Computed values

r²SCAN gives Mn2TiCrTe6 (space group R3) a density of states within about 0.4 eV of the Fermi level of 0.492 states/eV per atom, a spin polarisation near the Fermi level of 15.50 % and a largest spin moment on one atom of 4.297 μB.
r²SCAN predicts that monoclinic Co₂Pd₂PtMn₄ (space group C2/m, no. 12) has a density of states within about 0.4 eV of the Fermi level of 0.664 states/eV per atom, a spin polarisation near the Fermi level of -26.12 % and a largest spin moment on one atom of 3.737 μB.